Calculated properties

ordered MgBr₁.₅I₀.₅ (No. 156), at 2 GPa; PBE+D3(BJ); change in volume -7.750 %
RbHg₂AsSe (No. 119); r2SCAN; theoretical band gap 0.00 eV